BP, isolated sheet, two layers, parallel, B over a hollow by revTPSS -> calculated E<sub>g</sub> (direct) 0.881 eV
SnHfCl<sub>8</sub> in P-1, 2 + 2 superlattice by PBE+D3(BJ) -> cell volume per atom 27.3 Å³ per atom
Co<sub>2</sub>WMoTa<sub>4</sub> in P4/mmm, 1 + 1 superlattice by revTPSS -> calculated VBM–CBM gap 0.00 eV
Tl<sub>2</sub>O, isolated sheet, two layers, parallel, Tl over Tl by PBEsol+D3(BJ) -> calculated VBM–CBM gap 0.00 eV
NiPtSiGe in Pm, 1 + 1 superlattice by DFT-LDA -> mean separation ⟨d⟩ between silicon and its 8 closest neighbors 2.542 angstrom, mean separation ⟨d⟩ between germanium and its 8 closest neighbors 2.550 angstrom
SnAlZr<sub>3</sub>Hf<sub>3</sub> in R3, 1 + 1 superlattice by DFT-LDA -> calculated VBM–CBM gap 0.00 eV
WMoCo6 in P-6m2 by revPBE -> magnetization M 0.22 Bohr magnetons per atom
SnS<sub>2</sub>, isolated sheet, two layers, turned 180°, S over a deeper S by PBE+D3(BJ) -> lattice constant a 3.663 angstrom, mean nearest-neighbour (NN) spacing 2.583 angstrom, thickness t measured between outermost atomic centres 8.828 angstrom, center-to-center interlayer distance 5.863 angstrom